First-principles data

With DFT (PBE), we obtain for InAl2P2As (P3m1, trigonal) a hole effective mass m_h* harmonically averaged over directions of 0.219 m_0, a shear modulus (VRH average) of 37.71 GPa, a VRH Young's modulus of 95.62 GPa, a second-order elastic constant C11 of 124.8 GPa and a second-order elastic constant C12 of 42.57 GPa.
Calculations on ZrPtSi2 (Pmc21, orthorhombic) (under uniaxial strain of -1% in the [010] direction) with PET-OMAD-S (machine-learned potential) yield an average volume per atom of 16.2 Å3/atom.